Simulation summary

At the transition-state theory on optB88-vdW//r2SCAN+rVV10 level, isopropoxodimethylaluminium adsorbed on bare (111) face of copper (0.88 nm² cell) (remark: not checked against measurements) shows an Arrhenius E$_a$ for molecular desorption at 250 °C of 1.24 eV, a lg(k$_{des}$/s⁻¹), molecular desorption, T = 150 °C of 3.6, a lg(k$_{des}$/s⁻¹), molecular desorption, T = 250 °C of 6.4, a lg(k$_{des}$/s⁻¹), molecular desorption, T = 350 °C of 8.3 and a lg(k$_{des}$/s⁻¹), molecular desorption, T = 450 °C of 9.6. At the transition-state theory on rev-vdW-DF2//r2SCAN+rVV10 level, bis(tert-butylimido)bis(dimethylamido)molybdenum adsorbed on a full inhibitor layer of butylphosphonic acid (bound by BuPO3H2 + OH* → PC4H10O3* + H2O; 3.4 per nm²) on amorphous SiO2 with 4.1 OH per nm² (1.45 nm² cell) (remark: not checked against measurements; one patch of a glass that a learned potential made; the slab has a lower form; with estimated vibrations) shows an Arrhenius E$_a$ for molecular desorption at 250 °C of 0.76 eV, a lg(k$_{des}$/s⁻¹), molecular desorption, T = 150 °C of 10.7 and a lg(k$_{des}$/s⁻¹), molecular desorption, T = 250 °C of 12.4. At the transition-state theory on ωB97M-V//r2SCAN+rVV10 level, tricarbonyl(1,3-cyclohexadiene)ruthenium adsorbed on NH$_2$/NH-terminated amorphous Si$_3$N$_4$ (4.3 NH$_2$/nm², 4.3 NH/nm²) (1.16 nm² cell) (remark: not checked against measurements; one patch of a glass that a learned potential made; the slab has a lower form) shows an Arrhenius E$_a$ for molecular desorption at 250 °C of 0.76 eV, a lg(k$_{des}$/s⁻¹), molecular desorption, T = 150 °C of 8.7, a lg(k$_{des}$/s⁻¹), molecular desorption, T = 250 °C of 10.5, a lg(k$_{des}$/s⁻¹), molecular desorption, T = 350 °C of 11.6 and a lg(k$_{des}$/s⁻¹), molecular desorption, T = 450 °C of 12.4. According to transition-state theory on r2SCAN+rVV10, MoCl5 adsorbed on a full inhibitor layer of phenol (bound by phenol + OH* → C6H5O* + H2O; 3.6 per nm²), less one molecule per cell, on OH-terminated amorphous Al$_2$O$_3$ (7.2 OH nm⁻²) (1.11 nm² cell) (remark: not checked against measurements; one patch of a glass that a learned potential made; the slab has a lower form; with estimated vibrations) has an Arrhenius E$_a$ for molecular desorption at 400 °C of 1.30 eV, a log10 of the desorption prefactor of the molecularly adsorbed species in s⁻¹ at 400 °C of 17.6, a lg(k$_{des}$/s⁻¹), molecular desorption, T = 250 °C of 5.0, a lg(k$_{des}$/s⁻¹), molecular desorption, T = 400 °C of 7.8 and a lg(k$_{des}$/s⁻¹), molecular desorption, T = 550 °C of 9.6. At the transition-state theory on optB88-vdW//r2SCAN+rVV10 level, (benzene)(1,3-cyclohexadiene)ruthenium adsorbed on H-passivated Si(100)-2×1 with each dimer atom bonded to one H (1.18 nm² cell) (remark: not checked against measurements) shows an Arrhenius E$_a$ for molecular desorption at 250 °C of 0.63 eV, a lg(k$_{des}$/s⁻¹), molecular desorption, T = 150 °C of 9.7, a lg(k$_{des}$/s⁻¹), molecular desorption, T = 250 °C of 11.2, a lg(k$_{des}$/s⁻¹), molecular desorption, T = 350 °C of 12.2 and a lg(k$_{des}$/s⁻¹), molecular desorption, T = 450 °C of 12.8. At the transition-state theory on rev-vdW-DF2//r2SCAN+rVV10 level, MoO2Cl2 adsorbed on a full inhibitor layer of ethanethiol (bound by EtSH → C2H5S* + ½ H2; 5.9 per nm²) on bare (110) face of molybdenum (1.54 nm² cell) (remark: not checked against measurements; it binds more strongly between the inhibitors; the adsorbed precursor is ionized, so this holds only at about one per cell; with estimated vibrations) shows an Arrhenius E$_a$ for molecular desorption at 400 °C of 0.91 eV, a lg(k$_{des}$/s⁻¹), molecular desorption, T = 250 °C of 7.6, a lg(k$_{des}$/s⁻¹), molecular desorption, T = 400 °C of 9.6 and a lg(k$_{des}$/s⁻¹), molecular desorption, T = 550 °C of 10.8. According to transition-state theory on optB88-vdW//r2SCAN+rVV10, butanethiol adsorbed on TiN(111) terminated by a full O overlayer where the next N plane would sit, with one H per three O (0.93 nm² cell) (remark: not checked against measurements) has an Arrhenius E$_a$ for molecular desorption at 250 °C of 0.85 eV, a lg(k$_{des}$/s⁻¹), molecular desorption, T = 150 °C of 7.5, a lg(k$_{des}$/s⁻¹), molecular desorption, T = 250 °C of 9.4, a lg(k$_{des}$/s⁻¹), molecular desorption, T = 350 °C of 10.7 and a lg(k$_{des}$/s⁻¹), molecular desorption, T = 450 °C of 11.6. According to transition-state theory on r2SCAN+rVV10, tetrakis(dimethylamido)hafnium adsorbed on a full inhibitor layer of 2,2,6,6-tetramethyl-3,5-heptanedione (enol) (bound by Hthd → C11H19O2* + ½ H2; 1.3 per nm²), less one molecule per cell, on bare (110) face of tungsten (1.48 nm² cell) (remark: not checked against measurements; with estimated vibrations) has an Arrhenius E$_a$ for molecular desorption at 250 °C of 3.42 eV, a log10 of the desorption prefactor of the molecularly adsorbed species in s⁻¹ at 250 °C of 23.7, a lg(k$_{des}$/s⁻¹), molecular desorption, T = 150 °C of -17.1, a lg(k$_{des}$/s⁻¹), molecular desorption, T = 250 °C of -9.3 and a lg(k$_{des}$/s⁻¹), molecular desorption, T = 350 °C of -4.0. According to transition-state theory on ωB97M-V//r2SCAN+rVV10, HfCl4 adsorbed on a full inhibitor layer of acetic acid (bound by AcOH + OH* → C2H3O2* + H2O; 4.1 per nm²), less one molecule per cell, on OH-terminated amorphous TiO$_2$ (4.1 OH nm⁻²) (1.46 nm² cell) (remark: not checked against measurements; one patch of a glass that a learned potential made; with estimated vibrations) has an Arrhenius E$_a$ for molecular desorption at 250 °C of 1.26 eV, a lg(k$_{des}$/s⁻¹), molecular desorption, T = 150 °C of 2.4, a lg(k$_{des}$/s⁻¹), molecular desorption, T = 250 °C of 5.2 and a lg(k$_{des}$/s⁻¹), molecular desorption, T = 350 °C of 7.2. According to transition-state theory on optB88-vdW//r2SCAN+rVV10, bis(cyclopentadienyl)dimethylhafnium adsorbed on Cu$_2$O(100) model of the Cu native oxide, with 5.6 bridging OH sites per nm² (1.43 nm² cell) (remark: not checked against measurements) has an Arrhenius E$_a$ for molecular desorption at 250 °C of 0.89 eV, a lg(k$_{des}$/s⁻¹), molecular desorption, T = 150 °C of 6.9, a lg(k$_{des}$/s⁻¹), molecular desorption, T = 250 °C of 8.9, a lg(k$_{des}$/s⁻¹), molecular desorption, T = 350 °C of 10.3 and a lg(k$_{des}$/s⁻¹), molecular desorption, T = 450 °C of 11.2. At the transition-state theory on rev-vdW-DF2//r2SCAN+rVV10 level, trimethoxy(propyl)silane adsorbed on OH-terminated amorphous HfO$_2$ (6.7 OH nm⁻²) (1.19 nm² cell) (remark: not checked against measurements; one patch of a glass that a learned potential made) shows an Arrhenius E$_a$ for molecular desorption at 250 °C of 1.08 eV, a lg(k$_{des}$/s⁻¹), molecular desorption, T = 150 °C of 7.8, a lg(k$_{des}$/s⁻¹), molecular desorption, T = 250 °C of 10.3, a lg(k$_{des}$/s⁻¹), molecular desorption, T = 350 °C of 12.0 and a lg(k$_{des}$/s⁻¹), molecular desorption, T = 450 °C of 13.1. At the transition-state theory on optB88-vdW//r2SCAN+rVV10 level, bis(ethylcyclopentadienyl)ruthenium adsorbed on a full inhibitor layer of methanethiol (bound by MeSH → CH3S* + ½ H2; 6.3 per nm²), less one molecule per cell, on bare (0001) face of ruthenium (1.57 nm² cell) (remark: not checked against measurements; with estimated vibrations) shows an Arrhenius E$_a$ for molecular desorption at 250 °C of 0.82 eV, a lg(k$_{des}$/s⁻¹), molecular desorption, T = 150 °C of 8.5, a lg(k$_{des}$/s⁻¹), molecular desorption, T = 250 °C of 10.4 and a lg(k$_{des}$/s⁻¹), molecular desorption, T = 350 °C of 11.6. According to transition-state theory on rev-vdW-DF2//r2SCAN+rVV10, butanethiol adsorbed on bare (111) face of iridium (1.02 nm² cell) (remark: this method missed its lab check on desorption) has an Arrhenius E$_a$ for molecular desorption at 250 °C of 1.58 eV, a lg(k$_{des}$/s⁻¹), molecular desorption, T = 150 °C of -0.8, a lg(k$_{des}$/s⁻¹), molecular desorption, T = 250 °C of 2.9, a lg(k$_{des}$/s⁻¹), molecular desorption, T = 350 °C of 5.3 and a lg(k$_{des}$/s⁻¹), molecular desorption, T = 450 °C of 7.0.